First-principles data

With r²SCAN+rVV10, we obtain for the reaction H* + Br* → HBr(g) (recombinative desorption) at the two atoms of one dimer (Si-H and Ge-Br) on Si(001)-(2×1) with all other surface sites capped by H (periodic surface cell, 2.36 nm²) (remark: the saddle may be that of another motion) a d(H–Br) at the TS (bond formed) of 1.42 Å, a TS bond length of the Si–H bond that is cleaved of 4.06 Å, a TS bond length of the Ge–Br bond that is cleaved of 3.01 Å and a lower bound on the imaginary frequency of the transition state of 108 cm^-1. Calculations on the reaction O-H* + O-HfBr3* → (O)2HfBr2* + HBr (later ligand exchange; following O-H* + HfBr4 → O-HfBr3* + HBr; the grafted Hf is bonded to two O and one OH of the surface) on hydroxylated m-HfO2(-111) with 2.3 terminal and 2.3 bridging OH groups per nm² (periodic surface cell, 1.31 nm²) with r²SCAN+rVV10 (remark: other bonds change too; the saddle may be that of another motion) yield a d(H–Br) at the TS (bond formed) of 1.44 Å, a TS bond length of the O–H bond that is cleaved of 2.74 Å, a R(Hf-Br) in the transition-state geometry, shorter of the two bonds broken of 3.05 Å, a transition-state interatomic distance of the Hf–Br bond broken in the reaction, larger of two values of 3.85 Å and a lower bound on the imaginary frequency of the transition state of 156 cm^-1. With r²SCAN+rVV10, we obtain for the reaction Si-H* + TiBr4 → Si-TiBr3* + HBr on H-passivated Si(100)-2×1 with each dimer atom bonded to one H (simulation cell cross-section 1.18 nm²) a d_TS(H–Br) of the bond formed in the reaction of 1.51 Å, a d_TS(Ti–Si) of the bond formed in the reaction of 2.62 Å, a d_TS(Si–H) of the bond cleaved in the reaction of 2.18 Å and a lower bound on the imaginary frequency of the transition state of 50 cm^-1.